Simulation summary

crystal	symmetry	case	theory	result
CaO	-	temperature: 600	r²SCAN	κL along the highest-κ direction at 600 K (r2SCAN, BTE) 12.35 W/(m·K); κL (avg., isotopically pure, 600 K, r2SCAN-BTE) 12.54 W/(m·K); fractional four-phonon contribution to the inverse lifetime of heat-carrying phonons at 600 K from Boltzmann transport theory at the r2SCAN level 19.0 %; phonon mean-free-path at a normalised accumulated thermal conductivity of 0.5 at 600 K (Peierls–Boltzmann equation, r²SCAN) 13.3 nm; BTE-calculated LTC along the a axis at 600 K using r2SCAN 12.35 W/(m·K); lattice contribution to the thermal conductivity along b at 600 K (Boltzmann transport, r2SCAN meta-GGA) 12.35 W/(m·K)
Y3Ga3Al2O12	Ia-3d	temperature: 600	r²SCAN	κL along the highest-κ direction at 600 K (r2SCAN, BTE) 4.82 W/(m·K); fractional four-phonon contribution to the inverse lifetime of heat-carrying phonons at 600 K from Boltzmann transport theory at the r2SCAN level 5.1 %; phonon mean-free-path at a normalised accumulated thermal conductivity of 0.5 at 600 K (Peierls–Boltzmann equation, r²SCAN) 47.7 nm; BTE-calculated LTC along the a axis at 600 K using r2SCAN 4.82 W/(m·K); lattice contribution to the thermal conductivity along b at 600 K (Boltzmann transport, r2SCAN meta-GGA) 4.82 W/(m·K); phonon thermal conductivity along the c axis at 600 K from r2SCAN Boltzmann transport calculations 4.82 W/(m·K)
AcTaO4	I41/a	temperature: 600	r²SCAN	κL along the highest-κ direction at 600 K (r2SCAN, BTE) 1.81 W/(m·K); κL (avg., isotopically pure, 600 K, r2SCAN-BTE) 1.76 W/(m·K); fractional four-phonon contribution to the inverse lifetime of heat-carrying phonons at 600 K from Boltzmann transport theory at the r2SCAN level 7.0 %; phonon mean-free-path at a normalised accumulated thermal conductivity of 0.5 at 600 K (Peierls–Boltzmann equation, r²SCAN) 5.3 nm; BTE-calculated LTC along the a axis at 600 K using r2SCAN 1.81 W/(m·K); lattice contribution to the thermal conductivity along b at 600 K (Boltzmann transport, r2SCAN meta-GGA) 1.81 W/(m·K)
La2ThGeNb2O12	C2/c	temperature: 600	r²SCAN	κL along the highest-κ direction at 600 K (r2SCAN, BTE) 1.58 W/(m·K); κL (avg., isotopically pure, 600 K, r2SCAN-BTE) 1.46 W/(m·K); fractional four-phonon contribution to the inverse lifetime of heat-carrying phonons at 600 K from Boltzmann transport theory at the r2SCAN level 21.9 %; phonon mean-free-path at a normalised accumulated thermal conductivity of 0.5 at 600 K (Peierls–Boltzmann equation, r²SCAN) 4.1 nm; BTE-calculated LTC along the a axis at 600 K using r2SCAN 1.57 W/(m·K); lattice contribution to the thermal conductivity along b at 600 K (Boltzmann transport, r2SCAN meta-GGA) 1.37 W/(m·K)
yttrium aluminum garnet (Y3Al5O12)	-	temperature: 600	r²SCAN	κL along the highest-κ direction at 600 K (r2SCAN, BTE) 5.09 W/(m·K); κL (avg., isotopically pure, 600 K, r2SCAN-BTE) 5.11 W/(m·K); fractional four-phonon contribution to the inverse lifetime of heat-carrying phonons at 600 K from Boltzmann transport theory at the r2SCAN level 5.4 %; phonon mean-free-path at a normalised accumulated thermal conductivity of 0.5 at 600 K (Peierls–Boltzmann equation, r²SCAN) 67.6 nm; BTE-calculated LTC along the a axis at 600 K using r2SCAN 5.09 W/(m·K); lattice contribution to the thermal conductivity along b at 600 K (Boltzmann transport, r2SCAN meta-GGA) 5.09 W/(m·K)
Sr2Sn	Pnma	temperature: 600	r²SCAN	κL along the highest-κ direction at 600 K (r2SCAN, BTE) 0.60 W/(m·K); κL (avg., isotopically pure, 600 K, r2SCAN-BTE) 0.59 W/(m·K); fractional four-phonon contribution to the inverse lifetime of heat-carrying phonons at 600 K from Boltzmann transport theory at the r2SCAN level 16.0 %; phonon mean-free-path at a normalised accumulated thermal conductivity of 0.5 at 600 K (Peierls–Boltzmann equation, r²SCAN) 5.5 nm; BTE-calculated LTC along the a axis at 600 K using r2SCAN 0.58 W/(m·K); lattice contribution to the thermal conductivity along b at 600 K (Boltzmann transport, r2SCAN meta-GGA) 0.59 W/(m·K)